When VCrIr3Ni3 (space group P-6m2) is calculated with MACE-MPA-0 (machine-learned potential), the compression modulus is 275 GPa.
When SrCaSeTe (space group No. 160) is calculated with GGA-PBEsol, the compression modulus is 43 GPa.
When K2CuBi (space group Cmcm) is calculated with PET-MAD-S 1.6 (machine-learned potential), the compression modulus is 18 GPa.
We ran GGA-PBEsol on TaNiGe (space group No. 189) and found that its compression modulus is 215 GPa.
We ran PET-OMat-S (machine-learned potential) on TaRuNiAl (space group No. 216) and found that its compression modulus is 206 GPa.
We ran MACE-MPA-0 (machine-learned potential) on Cu2In2STe3 (space group C2) and found that its compression modulus is 47 GPa.
When Al6N5P (space group No. 157) is calculated with GGA-PBEsol, the compression modulus is 172 GPa.
When Ti2PdSi2 (space group No. 71) is calculated with HSE, the compression modulus is 170 GPa.
We ran GGA-PBEsol on hcp Sr (space group P63/mmc) and found that its compression modulus is 12 GPa. Experimentally, Sr (Fm-3m) has a bulk modulus of 11.6 GPa (298 K, isothermal).
We ran GFN1-xTB (tight binding) on Cu8Al (space group No. 139) and found that its compression modulus is 59 GPa.
We ran PET-OMat-S (machine-learned potential) on Pd2PtAu (space group No. 123) and found that its compression modulus is 173 GPa.
When RuNiSi2 (space group No. 99) is calculated with PET-OMat-S (machine-learned potential), the compression modulus is 195 GPa.
We ran GGA-PBEsol on In2AlP2Sb (space group No. 164) and found that its compression modulus is 76 GPa.
When WCo8 (space group No. 139) is calculated with GGA-PBEsol, the compression modulus is 257 GPa.
We ran EAM (force field) on Pd2AgAu (space group No. 10) and found that its compression modulus is 165 GPa.
We ran GGA-PBEsol on Nb8NiRu3 (space group C2/m) (remark: doubtful: it relaxed to a cell whose proportions differ from the given one's by over 8%) and found that its compression modulus is 222 GPa.